Calculated properties

Calculations on HgCdSeTe (Pmm2, orthorhombic) (shear strain of +5.4% between the [001] and [010] directions) with PBEsol yield a strain energy of 5.540 meV/atom and a shear stress of 1.056 GPa.

Calculations on CuCd2O3 (Immm, orthorhombic) (+0.5% (100) biaxial strain) with PET-OMAD-S (machine-learned potential) yield a strain energy of 0.663 meV/atom and a mean in-plane stress (negative in compression) of 1.721 GPa.

With MACE-MPA-0 (machine-learned potential), we obtain for Mg3InGaO6 (R3m) (-4.5% uniaxial strain along [0001]) a strain energy of 12.16 meV/atom and a σ (uniaxial, tension positive) of -6.825 GPa.

Calculations on Si9Ge3N16 (P1) (-0.5% biaxial strain in the (100) plane) with r2SCAN yield a strain energy of 0.806 meV/atom and a mean in-plane stress (negative in compression) of -2.379 GPa.

Calculations on Nb5N6 (P63/mcm, hexagonal) ([11-20] axis strained by +3.6%, remaining dimensions unchanged) with PBEsol yield a strain energy of 21.27 meV/atom and a σ (uniaxial, tension positive) of 17.03 GPa.

With Stillinger-Weber (force field), we obtain for a sheet of WMoSe3Te (-0.75% uniaxial strain in its plane, at right angles to a shortest lattice vector) a strain energy of 0.602 meV/atom and an in-plane uniaxial stress (+ tensile, − compressive) of -0.788 N/m.

Calculations on LaH2F (P6/mmm) (-2% uniaxial strain along [11-20]) with SevenNet-l3i5+D3(BJ) (machine-learned potential) yield a strain energy of 2.312 meV/atom and a σ (uniaxial, tension positive) of -2.295 GPa.

With LDA, we obtain for InAs (-0.8% (001) biaxial strain) a strain energy of 0.840 meV/atom and a mean in-plane stress (negative in compression) of -0.630 GPa.

With PET-OMat-S+D3(BJ) (machine-learned potential), we obtain for Hf5S2Se8 (P-3m1, trigonal) (+3% (0001) biaxial strain) a strain energy of 18.31 meV/atom and a mean in-plane stress (negative in compression) of 3.925 GPa.

Calculations on Al5Cr (P6322, hexagonal) (+1.5% (0001) biaxial strain) with MACE-MPA-0 (machine-learned potential) yield a strain energy of 3.558 meV/atom and a mean in-plane stress (negative in compression) of 2.490 GPa.

Calculations on Ba2ZnWO6 (Fm-3m) (-1.2% uniaxial strain along [110]) with PET-MAD-S 1.6+D3(BJ) (machine-learned potential) yield a strain energy of 1.149 meV/atom and a σ (uniaxial, tension positive) of -2.317 GPa.

With PBE0+D3(BJ), we obtain for PtHfS4 (P2/m, monoclinic) (+1.6% (001) biaxial strain) (remark: doubtful: it includes the strain energy of another functional's geometry) a strain energy of 6.115 meV/atom.

With PET-OMat-S+D3(BJ) (machine-learned potential), we obtain for SnGeSSe3 (P3m1, trigonal) (-2.4% (0001) biaxial strain) a strain energy of 11.53 meV/atom and a mean in-plane stress (negative in compression) of -3.301 GPa.

Calculations on Na2MgGeO4 (C2/m) (+3% biaxial strain in the (001) plane, other dimensions held) with PET-OMAD-S (machine-learned potential) yield a strain energy of 14.21 meV/atom and a mean in-plane stress (negative in compression) of 6.783 GPa.

Calculations on GaInSe2 (R3m, rhombohedral) ([1-100] axis strained by +4.5%, remaining dimensions unchanged) with rev-vdW-DF2 yield a strain energy of 11.12 meV/atom and a σ (uniaxial, tension positive) of 2.873 GPa.

Calculations on a freestanding sheet of MoNbS3Se (+0.5% equibiaxial in-plane strain) with SevenNet-l3i5 (machine-learned potential) yield a strain energy of 0.615 meV/atom and an average in-plane stress σ_2D (+ tensile, − compressive) of 0.627 N/m.

Calculations on BiSi2NbO8 (I-4m2) (+2.25% uniaxial strain along [001], other dimensions held) with PET-OMat-S (machine-learned potential) yield a strain energy of 7.544 meV/atom and a σ (uniaxial, tension positive) of 8.778 GPa.

Calculations on TiSiO4 (Cmmm, orthorhombic) (+0.75% (001) biaxial strain) with rigid-ion Morse (force field) yield a strain energy of 1.417 meV/atom and a mean in-plane stress (negative in compression) of 3.166 GPa.

With Stillinger-Weber (force field), we obtain for ZnSe (+2.4% (001) biaxial strain) a strain energy of 7.795 meV/atom and a mean in-plane stress (negative in compression) of 2.329 GPa.

With PET-OMAD-S+D3(BJ) (machine-learned potential), we obtain for 15R-SiC (R3m) (+1.2% biaxial strain in the (0001) plane) a strain energy of 5.272 meV/atom and a mean in-plane stress (negative in compression) of 6.752 GPa.

With GFN1-xTB (tight binding), we obtain for wurtzite BAs (+2% (0001) biaxial strain) a strain energy of 12.88 meV/atom and a mean in-plane stress (negative in compression) of 7.535 GPa.

Calculations on HgCdSe2 (P-4m2, tetragonal) (-0.5% (001) biaxial strain) with PBE yield a strain energy of 0.174 meV/atom and a mean in-plane stress (negative in compression) of -0.177 GPa.

Calculations on CrMoO5S (Pm, monoclinic) ((001)-plane biaxial strain: -1.5%, cell clamped out of plane) with PBE+D3(BJ) yield a strain energy of 2.128 meV/atom and a mean in-plane stress (negative in compression) of -1.341 GPa.

Calculations on TmVO4 (I41/amd) (+1% uniaxial strain along [110]) with PET-OMat-S (machine-learned potential) yield a strain energy of 0.330 meV/atom and a σ (uniaxial, tension positive) of 0.784 GPa.

Calculations on MgGeN2 (P3m1, trigonal) (-0.75% (0001) biaxial strain) with PBEsol yield a strain energy of 1.615 meV/atom and a mean in-plane stress (negative in compression) of -2.476 GPa.

Calculations on Al2GaP3 (Cm, monoclinic) (ε_[001] = +4.5%, uniaxial) with PBE yield a strain energy of 19.68 meV/atom and a σ (uniaxial, tension positive) of 6.668 GPa.

Calculations on WHfO5 (Pmn21, orthorhombic) (-2% (010) biaxial strain) with PBE yield a strain energy of 15.62 meV/atom and a mean in-plane stress (negative in compression) of -8.665 GPa.

Calculations on PtKRbI6 (F-43m, cubic) (ε_[111] = -0.75%, uniaxial) with MACE-MPA-0 (machine-learned potential) yield a strain energy of 0.094 meV/atom and a σ (uniaxial, tension positive) of -0.097 GPa.

Calculations on CuPt-ordered GaInAs2 (+1% (0001) biaxial strain) with r2SCAN yield a strain energy of 2.098 meV/atom and a mean in-plane stress (negative in compression) of 1.291 GPa.

With MS2, we obtain for a freestanding sheet of BN (+1.5% equibiaxial in-plane strain) a strain energy of 12.97 meV/atom and an average in-plane stress σ_2D (+ tensile, − compressive) of 5.195 N/m.

Calculations on Co2PdPtSi4 (Pm, monoclinic) (ε_[010] = -3%, uniaxial) with LAK (remark: doubtful: it includes the strain energy of another functional's geometry) yield a strain energy of 5.449 meV/atom.

With revPBE+D3(BJ), we obtain for Ba2AgSb (Fm-3m) (+1.12% shear strain between [110] and [001]) a strain energy of 0.324 meV/atom and a shear stress of 0.273 GPa.